Calculated properties

[DFT (PBEsol)] Sn2IrLa in Cmcm: volume = 24 A^3/atom
[PET-MAD-S 1.6 (machine-learned potential)] Pt4Rh3 in Immm, uniaxial [001] strain of +1.2%: volume = 15 A^3/atom
[r2SCAN+rVV10] Cr5B3 in I4/mcm, -1.5% (001) biaxial strain: DOS within ~0.4 eV of E_F = 0.751 states/eV per atom
[hybrid DFT (HSE06)] Heusler AlRu2Ti: compression modulus = 235 GPa
[DFT (PBEsol)] L21 Co2MnSi, +2.4% (001) biaxial strain, out-of-plane dimension fixed: mean distance to the closest neighbouring atom = 2.445 Å, minimum first-shell distance around Si = 2.445 Å, longest Si bond length in the first coordination shell = 2.445 Å
[r2SCAN+D3(BJ)] ordered GaTe0.5Se0.5 in P-3m1, at 2 GPa: volume = 26 A^3/atom
[PET-MAD-S 1.6 (machine-learned potential)] WVSe4 in Cmm2 (remark: doubtful: it includes the strain energy of another functional's geometry): formation energy from the elements = -0.7 eV atom⁻¹
[AM05] CuUP2 in I4/mmm, +4.5% (001) biaxial strain: DOS within ~0.2 eV of E_F = 1.520 states/eV per atom, spin polarization near E_F = 64.60 %, maximum atom-resolved spin moment = 1.306 μ_B
[HSE06+D3(BJ)] W2HfO8 in P-3m1, -1% (0001) biaxial strain: calculated bandgap = 5.1 eV
[BEEF-vdW] SnAl2BaO6 in P4/mmm, at 4 GPa: calculated bandgap = 0.0 eV
[PET-MAD-S 1.6 (machine-learned potential)] Mg4Cd3SSe6 in Cm: compression modulus = 49 GPa
[DFT (LDA)] Zr3P4 in I-43d: formation energy from the elements = -1.2 eV atom⁻¹
[DFT (r2SCAN)] AlAgPdHf in P-43m: DOS within ~0.4 eV of E_F = 0.387 states/eV per atom, total-energy difference E − E(ordered F-43m) = -2.309 meV per atom
[DFT (PBEsol)] SnZn2Ni4Fe in P4/mmm, fixed FeIr4Zn2Sn cell: mean distance to the closest neighbouring atom = 2.604 Å, average distance from the Ni site to its 14 nearest neighbors = 2.818 Å
[DFT (r2SCAN)] Ca6SiGe5 in C2: D_calc = 3.566 g/cc, mean distance to the closest neighbouring atom = 2.821 Å, lattice parameter along the a axis = 9.190 Å, b lattice parameter = 10.78 Å, c lattice constant = 6.059 Å, β (conventional cell) = 101.4 °
[DFT (PBEsol)] Cd2ScBiO6 in R3: formation energy from the elements = -1.7 eV atom⁻¹
[PBEsol+SOC] WMnB in P4/mbm, fixed MoWB cell: net spin moment = 0.5 μB per atom
[DFT (PBEsol)] B11 AuTi: DOS within ~0.2 eV of E_F = 0.512 states/eV per atom, mean Fermi velocity ⟨v_F⟩ = 4.016 10⁵ m/s
[hybrid DFT (HSE06)] WCa3O6 in P21/c, uniaxial [100] strain of +1.2%: calculated E_g^dir = 4.816 eV, median energy of optical transitions = 9.588 eV
[DFT (r2SCAN)] Al2AgLiSe4 in I-4: orientationally averaged effective hole mass (harmonic average) = 1.442 m₀, Hill shear modulus = 19.32 GPa, isotropic Young's modulus in the Voigt–Reuss–Hill (VRH) scheme = 51.16 GPa, stiffness matrix element C11 = 66.96 GPa, stiffness matrix element C12 = 36.34 GPa
[SevenNet-l3i5 (machine-learned potential)] MnCN2 in P-6m2: Hill shear modulus = 15.59 GPa, isotropic Young's modulus in the Voigt–Reuss–Hill (VRH) scheme = 43.25 GPa, Γ-point frequency of the computational cell's topmost phonon branch = 2157 cm^-1, Poisson's ratio ν_H in the Hill approximation = 0.387
[hybrid DFT (HSE06)] Fe9Co2Mn in P4/mmm: calculated bandgap = 0.0 eV
[DFT (r2SCAN)] IrMo in R-3m: DOS within ~0.2 eV of E_F = 0.770 states/eV per atom, mean Fermi velocity ⟨v_F⟩ = 6.584 10⁵ m/s, total-energy difference E − E_Pmma = 231.2 meV per atom
[hybrid DFT (HSE06)] ZnNi4Sc in F-43m: volume = 13 A^3/atom